Computed values

Task: estimate the r²SCAN result for an O atom (neighbours Zn at 2.06 Å (which has 4 O), In at 2.09 Å (6 O), In at 2.22 Å (5 O), In at 2.29 Å (7 O); 3.32 Å from the defect) at an O vacancy (charge +1; the missing O was bonded to 1 In and 2 Zn; nearest metals In at 2.0 Å, Zn at 2.1 Å, Zn at 2.2 Å, In at 3.3 Å and Ga at 3.5 Å) in amorphous In-Ga-Zn-O (In:Ga:Zn = 3:1:2) (remark: not checked against measurements; a learned potential made the glass; this form is never the stable one in HSE06).
Answer: ¹⁷O Fermi contact term -28.4 MHz, principal ¹⁷O HFCC (smallest in magnitude) -20.3 MHz, intermediate-magnitude ¹⁷O A-tensor principal component -20.5 MHz and principal value of A(¹⁷O) with the largest magnitude -44.3 MHz

Q: What does r2SCAN (VASP) give for Al replacing B at the coherent twin interface with (111) twin plane in BAs in F-43m (twinned by rotation, not reflection, net charge 0)?
A: The aluminum Bader net charge at the nearest site to the fault plane is 2.1 e, the distance from Al on the site closest to the fault plane to its nearest As neighbor is 2.304 Å, the off-center displacement of Al at the site closest to the fault plane is 0.01 Å, the net atomic charge of Al from Bader analysis, far from the fault is 2.1 e, the shortest nearest-neighbour distance d(Al–As) at a site remote from the fault is 2.302 Å and the off-site shift Δr(Al) at a site remote from the fault is 0.00 Å.

Task: estimate the ωB97X-D3(BJ) result for gaseous SnHBr2 (name: dibromohydridotin).
Answer: harmonic normal-mode frequency no. 1 of 6 counted from the lowest 74 cm-1, harmonic normal-mode frequency no. 2 of 6 counted from the lowest 261 cm-1, harmonic normal-mode frequency no. 3 of 6 counted from the lowest 277 cm-1, harmonic normal-mode frequency no. 4 of 6 counted from the lowest 482 cm-1, harmonic normal-mode frequency no. 5 of 6 counted from the lowest 518 cm-1 and harmonic normal-mode frequency no. 6 of 6 counted from the lowest 1843 cm-1

Task: estimate the RPBE//rev-vdW-DF2 result for cyclo[C(CHCH)CHCHCHCH](ads) + O(ads) → cyclo[C(CHCH)CCHCHCH](ads) + OH(ads) on Rh(211) (remark: not checked against measurements).
Answer: ΔEr (each adsorbed species calculated separately) 0.15 eV

Q: What does rev-vdW-DF2//r2SCAN+rVV10 give for the reaction [CHO2]* + Hf(NMe2)4 → NMe2* + [CHO2]Hf(NMe2)3* (Hf(NMe2)4 = tetrakis(dimethylamido)hafnium) at a full inhibitor layer of HCOOH (bound by HCOOH → CHO2* + ½ H2; 7.4 per nm²), less one molecule per cell, on pristine W(110) (1.48 nm² of surface per supercell) (remark: not checked against measurements)?
A: The energy change of reaction from isolated reactants to adsorbed products is -0.17 eV.

Task: estimate the r2SCAN+rVV10 on rescaled rev-vdW-DF2 geometries result for a single Mg-for-Al substitution 4.1 Å under the mixed Al–Co termination of CoAl(110) (remark: the same calculation in rev-vdW-DF2 missed its lab check on pure metals; the slab may have a lower magnetic state).
Answer: E_f(Mg_Al) with respect to solid Mg and Al 1.64 eV

Task: estimate the PBEsol with a finer k-mesh on r2SCAN+rVV10 geometries result for a shorted capacitor of wurtzite AlN (0001) between Ta-ended TaC(111) electrodes (8 cation planes thick, rock-salt TaC strained to fit the film, abrupt single-domain model) (remark: the same calculation in r2SCAN+rVV10 missed its lab check; includes any change in the interface's bonding).
Answer: change in electron Schottky barrier height on polarization reversal (P away from minus toward the electrode) 0.78 eV

Q: What does transition-state theory on CCSD(T)//PBE0-D3(BJ) give for the gas-phase reaction SiMeCl3 + HF → SiMeFCl2 + HCl (remark: not checked against measurements; the barrier from the reactants' complex may be much higher)?
A: The decadic logarithm of the rate per molecule (s⁻¹) at T = 200 °C with 100 Pa of the co-reactant is -11.2, the decadic logarithm of the rate per molecule (s⁻¹) at T = 300 °C with 100 Pa of the co-reactant is -8.8 and the decadic logarithm of the rate per molecule (s⁻¹) at T = 400 °C with 100 Pa of the co-reactant is -7.0.

Task: estimate the DD-PBE0 result for a single N-for-O substitution in an amorphous InGaZnO4 model obtained by cooling at 3 K ps⁻¹ (Fermi energy at the conduction band edge, ½N2 and ½O2 reference states, O site formerly bound to Ga (1.82 Å), Zn (1.91 Å), In (2.07 Å)) (remark: a learned potential made the glass; not checked against measurements, and a related check on crystals missed; a single hole may be bound too weakly; one site in one model).
Answer: ΔEf (charge 0) 4.36 eV

Task: estimate the LAK result for Rh4Pb5 in Fmmm (crystal structure from r²SCAN, cell edges a, b, c in order of increasing length).
Answer: average Fermi velocity 4.79 ×10⁵ m/s

Q: What does ωB97M-V//ωB97X-D3(BJ) give for the gas-phase dissociation Mo(tBu)Cl5⁺ (rearranged) → MoCl5⁺ + tBu (remark: not checked against measurements)?
A: The ΔE of dissociation at 0 K is 3.42 eV.

Q: What does r2SCAN+rVV10 give for wurtzite-type AlN with lutetium substituted on 16.7% of the cation sites (stress-free, Al40Lu8N48 SQS supercell, one configuration) (remark: this method missed its lab check)?
A: The ordinary component of the high-frequency dielectric tensor, E ⊥ c is 4.63 and the electronic dielectric constant along [0001] is 4.81.

Q: What does HSE06 give for an N vacancy near the interface of Si3N4 on the polar faces of Al0.25Ga0.75N (1.8 Å inside the a-Si3N4 layer, measured from interface 2 with the N-face (000-1) of Al0.25Ga0.75N, site bonded to 3 Si atoms) (remark: one site in one model; a metastable level; the carrier is trapped on other atoms nearby; this method missed its lab check)?
A: The defect transition level (0/-1) above EV of Al0.25Ga0.75N is 1.79 eV, the E_CBM(Al0.25Ga0.75N) − ε(0/-1) is 1.93 eV, the Et − Ev (0/-1), a-Si3N4 is 1.23 eV and the separation between the amorphous Si3N4 conduction-band edge and the 0/-1 trap level, EC − Et is 3.21 eV.

Task: estimate the a collision-limit estimate on ωB97M-V//PBE0-D3(BJ) result for the gas-phase reaction PtMe2(tmeda) → PtMe(tmeda) + Me (tmeda: tetramethylethylenediamine) (remark: not checked against measurements).
Answer: common logarithm of an upper bound on the high-pressure-limit rate constant in s⁻¹ at 200 °C -14.8, common logarithm of an upper bound on the high-pressure-limit rate constant in s⁻¹ at 300 °C -8.9 and common logarithm of an upper bound on the high-pressure-limit rate constant in s⁻¹ at 400 °C -4.7

Task: estimate the harmonic transition-state theory on rev-vdW-DF2 result for *CH3CH2CH3 → *CH3CHCH3 + *H on the N/Ti-terminated TiN(100) facet (remark: this method missed its lab check on barriers).
Answer: lg(k_fwd/s⁻¹) at 200 °C -2.6, lg(k_fwd/s⁻¹) at 300 °C -0.1, lg(k_fwd/s⁻¹) at 400 °C 1.6, common logarithm of the rate constant of the back reaction in s⁻¹ per site, at 300 °C and unit coverages 8.9 and log10 γ at 300 °C, γ = reaction probability per gas-surface collision -12.7

Q: What does rev-vdW-DF2 give for CH2 on Co(0001)?
A: The Bader charge on the adsorbate (net) is -0.47 e, the work function shift on adsorption at 1 adsorbate per 0.85 nm² is -0.30 eV and the harmonic ν_max of the adsorbate is 2966 cm-1.

Q: What does transition-state theory on r2SCAN+rVV10 (no better than guessing on published processes) give for the initial uptake of bis(ethylcyclopentadienyl)ruthenium after the inhibitor N,N-dimethylaniline (100 Pa; a layer with a one-molecule gap in each cell wherever it stays) on clean TiN(100) slab versus an a-Si3N4 slab with mixed termination (4.3 NH2 + 4.3 NH per nm²) (10 Pa precursor partial pressure) (remark: this method missed its lab check on sticking probabilities; first steps on ideal surfaces, not a film's selectivity; one patch of a glass that a learned potential made; the limits are for a further step that takes 1 s or no time; the slab has a lower form; this approach missed its lab check on selectivity)?
A: The lower limit of lg(r_TiN(100)/r_Si3N4) at 150 °C is 16.6, the lower limit of lg(r_TiN(100)/r_Si3N4) at 250 °C is 13.5, the upper estimate of the log10 relative uptake rate, TiN (100) versus Si3N4, at 150 °C is 21.8 and the upper estimate of the log10 relative uptake rate, TiN (100) versus Si3N4, at 250 °C is 17.7.

Q: What does r2SCAN+rVV10 give for AlMe2(OiPr) adsorbed on bare rutile SnO2(110) (intact molecule, surface coverage 0.78 nm^-2) (remark: not checked against measurements; the gap nearly closes, so it's sensitive to the cell and method; depends on the slab's thickness; counts from the monomer, though the vapour can be largely dimers; at best metastable, as a reacted form is lower in r2SCAN+rVV10)?
A: The energy of adsorption, negative when adsorption is favorable is -3.59 eV.

Q: What does LAK on r2SCAN geometries give for an O atom (bonded to 2 In and 1 Ga; to 2 In and 2 Ga without the defect; 2.96 Å from the defect) at interstitial H (charge +1; as a hydroxyl; nearest metals In at 2.4 Å, In at 2.6 Å, Ga at 2.7 Å, In at 3.1 Å and In at 3.3 Å) in amorphous In-Ga-Zn-O (In:Ga:Zn = 2:2:1) (remark: such values missed their lab check; a learned potential made the glass; includes a lasting rearrangement of the glass)?
A: The ¹⁷O quadrupole coupling constant (C_Q) is -4.21 MHz.

Q: What does B3LYP-D4/C-PCM give for transition state 2 of the SiF3-OSiH3 + H2PO4⁻ reaction in aqueous solution (Si–O scission, cluster model of SiO2) (3 further explicit waters, etchant at 1 mol/L, associative path; at this point: Si-O forms)?
A: The Si–O(leaving group) distance is 1.644 Å, the imag. freq. (abs. value) is 76 cm-1, the length of the forming Si–O bond is 2.932 Å and the attack angle relative to the bond to the leaving group is 178 °.

Q: What does CCSD(T)//ωB97X-D3(BJ) give for gaseous Rh(OH)3 (name: trihydroxorhodium) (remark: not checked against measurements)?
A: The vertical ionization potential is 9.33 eV, the adiabatic ionization potential is 9.17 eV, the vertical electron affinity is 0.86 eV, the adiabatic electron affinity EA_ad is 2.02 eV and the anion VDE is 2.94 eV.

Q: What does LC-ωPBE-D3(BJ)/SMD//B3LYP-D4 give for the aqueous cleavage of the Si-O bond of Si(CH3)2F-OSiH3 (a cluster model of a low-k organosilicate) by water (3 further explicit waters, in pure water, associative path) (remark: this method missed its lab check; the change with temperature is unreliable; a lower path may exist)?
A: The log10 of the Eyring rate constant per bond (s⁻¹) in pure water at 80 °C is -4.1 and the log10 of the Eyring rate constant per bond (s⁻¹) in pure water at 160 °C is -2.7.

Q: What does rev-vdW-DF2 give for adsorbed RuO2 on Ru(0001) with preadsorbed O at 3.9 atoms/nm² (slab area 1.02 × 10⁻¹⁴ cm² per cell) (remark: the layer rearranges into a higher form than its reference, and a lower one may exist)?
A: The shortest ruthenium-ruthenium bond from adsorbate to surface is 2.38 Å, the shortest O–Ru bond length between adsorbate and surface is 1.98 Å and the largest Ru-O bond length inside the adsorbate is 1.87 Å.

Q: What does r²SCAN give for decohesion between adjacent (10-10) planes in Zn in P63/mmc (bulk interplanar distance at the cut d = 1.51 Å) (remark: not checked against measurements; may depend on the slab's thickness)?
A: The relaxed W_sep (1×1 cell, total for the two surfaces) is 1.722 J/m².

Q: What does PBE0-D3(BJ)//ωB97X-D3(BJ) give for the gas-phase reaction MoCl5 + HI → MoCl4I + HCl (remark: the same calculation in ωB97M-V missed its lab check on activation energies)?
A: The ΔH‡(298 K) relative to separated reactants on the doublet surface is 8.1 kJ/mol.

Q: What does r2SCAN-D4//ωB97X-D3(BJ) give for the gas-phase dissociative electron attachment e⁻ + AlH2(SiH3) → AlH2⁻ + SiH3 (remark: not checked against measurements)?
A: The thermochemical threshold at 0 K is 1.81 eV.

Q: What does r2SCAN-D4//rev-vdW-DF2 give for solid Rh(C6H4F3)(PMe3)(C2H4) (C6H4F3 has SMILES FC(F)(F)[c-]1cccc1) (molecular crystal, orthorhombic, Pbca, Z = 8) (remark: the same calculation in rev-vdW-DF2 missed its lab check on differences between like compounds)?
A: The sublimation energy excluding zero-point and thermal contributions is 101.4 kJ/mol, the ΔH_sub(298 K) estimated as ΔE_static − 2RT is 96.5 kJ/mol and the D4 vdW part of the vibrationless sublimation energy is 59.7 kJ/mol.

Q: What does rev-vdW-DF2 give for gaseous Ga(hfac)(Me)2 (from the crystal with space group I41/a, 8 formula units per primitive cell, hypothetical packing copied from the In analogue, an ordered model of a disordered crystal)?
A: The electric dipole moment is 1.24 D, the mean Ga–O bond distance is 2.024 Å and the mean Ga–C bond distance is 1.950 Å.

Task: estimate the ωB97M-V//ωB97X-D3(BJ) result for the gas-phase reaction SiH4 + HCl → SiH3Cl + H2 (remark: this method missed its lab check on activation energies).
Answer: 298 K activation enthalpy for the singlet channel measured from the separated-reactant asymptote 155.3 kJ/mol

Task: estimate the ωB97M-V//ωB97X-D3(BJ) result for the CuCl⁻ + Br dissociation channel of isolated CuClBr⁻ (remark: not checked against measurements; the double hybrid and the other functionals disagree).
Answer: ΔE of dissociation at 0 K 4.91 eV

Task: estimate the r²SCAN result for a Zn atom (with a share of the trapped electrons; neighbours O at 1.89, 2.01 and 2.03 Å; nearest metal In at 2.64 Å; 3.81 Å from the defect) at interstitial H (charge -1; as a hydroxyl; nearest metals Ga at 2.4 Å, Ga at 2.5 Å, In at 2.6 Å, Zn at 3.0 Å and In at 3.1 Å) in amorphous In-Ga-Zn-O (In:Ga:Zn = 5:1:3) (remark: a learned potential made the glass; it may ionize in a larger cell; metals trap two of the electrons, and in HSE06 such forms are almost never as stable as charge +1; includes a lasting rearrangement of the glass).
Answer: defect-induced increase in the s-electron population of the atom's sphere 0.05

Task: estimate the rev-vdW-DF2 result for solid Ga(C17H30N3)(Me)2 (C17H30N3 has SMILES C1CCC(N=C([N-]C2CCCCC2)N2CCCC2)CC1) (molecular crystal, space group Pbcn, 4 formula units per primitive cell, hypothetical packing copied from the Al analogue).
Answer: mean Ga–N bond distance 2.030 Å, mean Ga–C bond distance 1.989 Å, shortest intermolecular d(H···H) 1.96 Å, minimum intermolecular N–H distance 2.67 Å, minimum intermolecular C–H distance 2.83 Å and minimum intermolecular Ga–C distance 4.29 Å